Calculated properties

- monoclinic hafnium oxide, C-Ta pair (CO–TaHf), charge -2, spin 1/2, on the O site with 4 Hf at a mean 2.20 Å, about C1 symmetry, nucleus: O with 3 Hf at 2.13 to 2.24 Å and 1 Ta at 2.20 Å, 2.2 Å from the atom with the most spin: HSE06 ¹⁷O HFC principal value Aii (lowest in magnitude) 3.36 MHz, ¹⁷O HFC principal value Aii (second largest in magnitude) 6.09 MHz, ¹⁷O principal hyperfine coupling constant (largest in magnitude) -9.94 MHz, core-polarization contribution to the ¹⁷O isotropic hyperfine coupling constant 1.99 MHz
- alpha-Al2O3 (R-3c), interstitial Ir, charge -2, spin 1/2, about C1 symmetry, nucleus: O with 4 Al at 1.88 to 2.02 Å, 2.51 Å from the atom with the most spin: HSE06 (remark: a lower, rearranged state exists) ¹⁷O HFC principal value Aii (lowest in magnitude) -112 MHz, ¹⁷O HFC principal value Aii (second largest in magnitude) -112 MHz, ¹⁷O principal hyperfine coupling constant (largest in magnitude) -153 MHz, core-polarization contribution to the ¹⁷O isotropic hyperfine coupling constant 9.60 MHz
- beta-gallium oxide, Li-Zr pair (LiGa–ZrGa), charge +1, spin 1, on the Ga site with 4 O at a mean 1.84 Å and the Ga site with 6 O at a mean 2.00 Å, about C1 symmetry, nucleus: O with 1 Li at 1.95 Å and 2 Ga at 2.01 to 2.02 Å, with the most spin: HSE06 ¹⁷O HFC principal value Aii (lowest in magnitude) 42.3 MHz, ¹⁷O HFC principal value Aii (second largest in magnitude) 43.6 MHz, ¹⁷O principal hyperfine coupling constant (largest in magnitude) -159 MHz, core-polarization contribution to the ¹⁷O isotropic hyperfine coupling constant 57.6 MHz